Calculated properties

crystal & space group & system & theory & remark & result \\
\hline
additional N atom in a-Ru80P20 & - & one supercell, highest-energy transition state of the easiest percolating path, with Ru atoms at 1.87, 1.89 and 1.93 Å, ZPE not included & DFT (r2SCAN) & not checked against measurements; for H in metallic glasses such barriers are mostly above the measured ones; a learned potential made the glass & permeation activation energy (per atom, referenced to gas-phase N2) 1.71 eV; activation barrier for diffusion 1.41 eV \\
the reaction Al(CH3CH(CH2)CH3)2(EtCp)* → Al(CH3CH(CH2)CH3)2* + (EtCp)* on Al/Ru-terminated RuAl(110) & - & - & harmonic transition-state theory on r²SCAN+rVV10//rev-vdW-DF2 & the same calculation in rev-vdW-DF2 missed its lab check on barriers; the slab's lower magnetic state isn't used & log10 of the site-normalized backward rate constant in s⁻¹ at unit coverages, 300 °C 6.3; log10 of the reaction probability per gas-surface collision at 300 °C 0.0 \\
bare CoSi2(111), ending in a Si-Co-Si trilayer & - & ordered monolayer of the amine C10H6F17N (R-NH2 → RNH2*, R = 1H,1H,2H,2H-perfluorodecyl), grafting density 2.34 molecules/nm², 2 per simulation cell & r²SCAN+rVV10 on rev-vdW-DF2 geometries & not checked against measurements & energy change per molecule on reaction of the gas with the uncoated surface (negative if energy is released) -1.99 eV; WF of the uncoated surface 5.34 eV \\
the aqueous cleavage of the Si-O bond of Si(OH)3-OB(OH)2 (a cluster model of borosilicate glass) by HF with HCl & - & 3 further explicit waters, etchant at 1 mol/L, its parts already together, associative path & LC-ωPBE-D3(BJ)/SMD//B3LYP-D4 & this method missed its lab check & Gibbs free energy of the reactant complex relative to the separated reactants at 25 °C 20.8 kJ/mol; free energy of TS1 (Si–F formation with H transfer) relative to the isolated reactants at 25 °C 56.9 kJ/mol; free energy of intermediate 1 (adduct) at 25 °C with respect to the separated reactants 29.4 kJ/mol; free energy of the hydrogen-transfer transition state TS2 with respect to the isolated reactants at 25 °C 36.1 kJ/mol; ΔG(IM2) relative to isolated reactants (adduct, T = 25 °C) 29.7 kJ/mol; G_rel of the 3rd TS (Si-O bond-breaking step, T = 25 °C, zero at isolated reactants) 33.2 kJ/mol \\
hexagonal GaN & - & Sc–Zn complex (Sc_Ga–Zn_Ga), charge 0, spin 1/2, about Cs symmetry, nucleus: Sc with 4 N at 2.06 Å, part of the defect, 5.05 Å from the atom with the most spin & hybrid DFT (HSE06) & not checked against measurements & CQ(⁴⁵Sc) -4.95 MHz; asymmetry parameter η 0.52 \\
α-cristobalite SiO2(101) surface with 4.9 single silanol groups per nm² & - & band of the bend of OH bonded to Si (mixed with the Si-O stretch of OH bonded to Si; 2 modes per cell) at the reacting site before the step O-SiMe3* + InMe3 → O-InMe2* + SiMe4 (earlier: SiMe3(NMe2) binds at O-H and loses NMe2 as HNMe2), simulation cell of 1.6 nm² & r²SCAN+rVV10 & not checked against measurements & integrated IR absorption intensity per cell, polarised along the surface normal 240 km/mol \\
β-Si3N4 & - & Mg–Si complex (Mg_Si–Si_N), charge -2, spin 1/2, on the N site with 3 Si at a mean 1.74 Å, about Cs symmetry, nucleus: N with 2 Si at 1.65 to 1.66 Å and 1 Mg at 1.95 Å, 2.8 Å from the atom with the most spin, mean of 2 alike & PBEsol on HSE06 geometries & - & ¹⁴N Fermi contact hyperfine constant 12.0 MHz; ¹⁴N anisotropic hyperfine constant b (A∥ = a + 2b) 2.63 MHz; ¹⁴N NQCC 1.32 MHz; net spin within the atom's Voronoi cell 0.055 electrons \\
amorphous In-Ga-Zn oxide (In:Ga:Zn = 2:1:3) & - & O atom (bonded to 3 In and 1 Zn; 3.00 Å from the defect) at an O vacancy with one H 2.6 Å away (charge -1; as H on metal; the missing O was bonded to 3 In and 1 Zn; the metals nearest to the vacant site are In at 1.8 Å, Zn at 2.3 Å, In at 2.3 Å, In at 2.6 Å and Zn at 2.8 Å) & DFT (r2SCAN) & such values missed their lab check; a learned potential made the glass; it may ionize in a larger cell; metals trap two of the electrons, and in HSE06 such forms are almost never as stable as charge +1 & oxygen-17 quadrupolar coupling C_Q -2.71 MHz; electric field gradient asymmetry parameter 0.50 \\
Ga2O3 in the amorphous state & - & O atom (bonded to 3 Ga; 3.68 Å from the defect) at an O vacancy (charge +2; the missing O was bonded to 3 Ga; nearest metals Ga at 1.4 Å, Ga at 2.0 Å, Ga at 2.3 Å, Ga at 2.7 Å and Ga at 3.3 Å) & LAK on r²SCAN geometries & such values missed their lab check; a learned potential made the glass & oxygen-17 quadrupolar coupling C_Q 5.11 MHz \\
4H-SiC & P63mc, hexagonal & Al–Cl complex (Al_Si–Cl_C), 4H polytype, q = +1, S = 1/2, C(h)–Si(h) pair, ≈Cs point group & hybrid DFT (HSE06) & - & net unpaired spin on all aluminum atoms combined 0.00 electrons; net unpaired spin on all carbon atoms combined 0.27 electrons; net unpaired spin on all chlorine atoms combined 0.02 electrons; net unpaired spin on all silicon atoms combined 0.71 electrons \\
diamond (C) & - & substitutional Au impurity (Au_C), N↑ − N↓ equivalent to 2 μB at q = +1 and 3 μB at q = 0 & DFT (r2SCAN) & the spin is unsure; such values missed their lab check & PL FWHM (0 K, electron capture, initial charge +1) 0.16 eV \\
the aqueous conversion of [Hf(C4H6NO4)(OH)3(H2O)2] (octahedral, singlet, ligand bound by 1 carboxyl O, protonated at amine N) to [Hf(C4H6NO4)(OH)3(H2O)3] (capped octahedral, singlet, ligand bound by 1 carboxyl O, protonated at amine N) & - & balanced by liquid water; ligand, in any protonation state: L-aspartate & ωB97M-V/SMD//B3LYP-D4 with 12 explicit outer waters and a learned potential's vibrations & not checked against measurements; unsure by about 10 kJ/mol & standard Gibbs energy change (ΔG°, 25 °C) 12.0 kJ/mol \\